First-principles data

HSE06 hybrid DFT predicts that CuBi2F8 (No. 12) has a Cu-site bond length averaged over the 6 nearest neighbours of 2.025 Å.
r²SCAN+SOC gives MgVO3 (No. 63) (ε = -3% along [001], all other strain components zero) a maximum local spin moment of 1.010 μ_B and a magnitude of the largest atomic orbital magnetic moment of 0.010 μ_B.
r²SCAN+D3(BJ)-ATM gives BaBiAsB2O7 (No. 146) a ΔH_f of -2.2 eV atom⁻¹.
SevenNet-l3i5 (machine-learned potential) predicts that Sr2Pt2Si5Ge (No. 38) has a ΔH_f of -0.7 eV atom⁻¹.